{"formula": "TaNbCoAl", "sg": "F-43m", "case": "Mn_Nb, 1 of 8 replaced", "xc": "DFT-PBEsol", "substitution energy E_sub [eV]": -1.59}
{"formula": "Li2SrHfGe2", "sg": "P-62m", "case": "As substituting for Ge (next to 6 Li), 1 in 12", "xc": "DFT-PBE", "substitution energy E_sub [eV]": -0.92}
{"formula": "Ta3Nb2C5", "sg": "R-3m", "case": "Ti_Nb, 1 of 8 replaced", "xc": "DFT-PBE", "substitution energy E_sub [eV]": -0.84}
{"formula": "MgZnAl4S8", "sg": "I-4m2", "case": "Ni_Al, 1 of 8 replaced", "xc": "PET-OMat-S (machine-learned potential)", "substitution energy E_sub [eV]": 2.58}
{"formula": "In3GaSe3S", "sg": "P3m1", "case": "Si_In (site 2 of 3), 1 of 12 replaced", "xc": "DFT (LDA)", "remark": "doubtful: it includes the strain energy of another functional's geometry", "substitution energy E_sub [eV]": 1.41}
{"formula": "Mg3S2Te", "sg": "P3m1", "case": "Zn_Mg (next to 1 S and 3 Te), 1 of 12 replaced", "xc": "PET-OMat-S (machine-learned potential)", "substitution energy E_sub [eV]": 0.77}
{"formula": "α-SnO", "sg": "P4/nmm", "case": "Sb substituting for Sn, 1 in 16", "xc": "PBE+D3(BJ)", "remark": "doubtful", "substitution energy E_sub [eV]": 1.00}
{"formula": "CoAgAl4", "sg": "R-3m", "case": "Ga_Co, 1 of 4 replaced", "xc": "PET-OMat-S (machine-learned potential)", "substitution energy E_sub [eV]": 0.82}
{"formula": "Na3As-type Li3P", "case": "Si_P, 1 of 6 replaced", "xc": "PBE+D3(BJ)", "remark": "doubtful: it includes the strain energy of another functional's geometry", "substitution energy E_sub [eV]": 2.77}
{"formula": "In2Ga2AlSb5", "sg": "Cm", "case": "Sn_In (site 2 of 2), 1 of 6 replaced", "xc": "DFT-PBE", "substitution energy E_sub [eV]": 0.64}
{"formula": "anti-La2O3-type Mg3Sb2", "case": "Ga_Mg (7-fold site), 1 of 27 replaced", "xc": "PET-OMAD-S+D3(BJ) (machine-learned potential)", "substitution energy E_sub [eV]": 0.65}
{"formula": "MoSeS", "sg": "P-3m1", "case": "As_S (site 1 of 2), 1 of 12 replaced", "xc": "PBE+D3(BJ)", "substitution energy E_sub [eV]": 1.79}
{"formula": "YScInN3", "sg": "I4mm", "case": "C substituting for N (next to 4 In, 1 Sc and 1 Y), 1 in 15", "xc": "DFT-PBEsol", "substitution energy E_sub [eV]": 3.38}
{"formula": "Ga4Se3S", "sg": "P3m1", "case": "Zn substituting for Ga (site 3 of 4), 1 in 16", "xc": "SevenNet-l3i5+D3(BJ) (machine-learned potential)", "substitution energy E_sub [eV]": 0.72}
{"formula": "InAlBAs3", "sg": "P3m1", "case": "Hg_In, 1 of 4 replaced", "xc": "MACE-MPA-0 (machine-learned potential)", "substitution energy E_sub [eV]": 0.59}
{"formula": "GeSi4C4Sn", "sg": "Cm", "case": "Al_Si (site 1 of 4), 1 of 12 replaced", "xc": "DFT (r2SCAN)", "remark": "doubtful", "substitution energy E_sub [eV]": -0.82}
{"formula": "SnSi2Ge3", "sg": "P3m1", "case": "Al substituting for Si (site 2 of 2), 1 in 8", "xc": "PW91", "remark": "doubtful: it includes the strain energy of another functional's geometry", "substitution energy E_sub [eV]": -0.20}
{"formula": "rutile-type RuO2", "case": "Ga_Ru, 1 of 8 replaced", "xc": "DFT (r2SCAN)", "substitution energy E_sub [eV]": -1.42}
{"formula": "rock-salt HfC", "sg": "Fm-3m", "case": "Ti_Hf, 1 of 16 replaced", "xc": "TPSS", "remark": "doubtful: it includes the strain energy of another functional's geometry", "substitution energy E_sub [eV]": 0.58}
{"formula": "rock-salt MnO", "sg": "Fm-3m", "case": "Sb substituting for Mn, 1 in 16", "xc": "DFT-PBE", "remark": "not the ground state", "substitution energy E_sub [eV]": 2.29}
{"formula": "Mg2AsH", "sg": "P4/mmm", "case": "Se_As, 1 of 8 replaced", "xc": "SCAN", "remark": "doubtful: it includes the strain energy of another functional's geometry", "substitution energy E_sub [eV]": -0.76}
{"formula": "CdZn2S3", "sg": "P3m1", "case": "Cu substituting for Cd, 1 in 4", "xc": "WC", "substitution energy E_sub [eV]": 1.12}
{"formula": "Ga3AlAs4", "sg": "I222", "case": "Sn_Al, 1-in-4 doping, with +0.5% equibiaxial strain parallel to (100)", "xc": "PET-OMAD-S (machine-learned potential)", "substitution energy E_sub [eV]": 0.86}
{"formula": "AlPS4", "sg": "P222", "case": "F_S (site 2 of 2), 1 of 16 replaced", "xc": "PBE+D3(BJ)", "substitution energy E_sub [eV]": -2.02}
{"formula": "Na9Sb2P", "sg": "C2/m", "case": "Ge_Sb, 1 of 4 replaced", "xc": "DFT-PBEsol", "substitution energy E_sub [eV]": 1.97}
{"formula": "L12 AgAu3", "sg": "Pm-3m", "case": "Li_Ag, 1 of 8 replaced", "xc": "DFT (r2SCAN)", "substitution energy E_sub [eV]": -1.20}
{"formula": "SnGeSTe", "sg": "R3m", "case": "In_Sn, 1 of 7 replaced", "xc": "DFT-PBE", "substitution energy E_sub [eV]": 0.26}
{"formula": "Cs4Cl3Br", "sg": "Pmmm", "case": "Te_Br, 1 of 4 replaced", "xc": "DFT (LDA)", "substitution energy E_sub [eV]": 3.68}
{"formula": "Ge2Sc2SeTe4", "sg": "Cm", "case": "Zn_Sc (next to 2 Se and 4 Te), 1 of 8 replaced", "xc": "DFT (r2SCAN)", "substitution energy E_sub [eV]": 3.09}
{"formula": "NaLiSbNbO6", "sg": "R3", "case": "Mo_Sb, 1 of 4 replaced", "xc": "DFT-PBE", "remark": "doubtful", "substitution energy E_sub [eV]": -1.82}
{"formula": "orthorhombic B4N3As", "sg": "Pmm2, orthorhombic", "case": "Zn substitutional on B (next to 3 N), substituted fraction x = 1/16", "xc": "DFT-PBEsol", "substitution energy E_sub [eV]": 1.97}
{"formula": "Co8GeSi7", "sg": "R3", "case": "Au_Co (site 4 of 4), 1 of 16 replaced", "xc": "DFT-PBE", "remark": "doubtful: it includes the strain energy of another functional's geometry", "substitution energy E_sub [eV]": 2.71}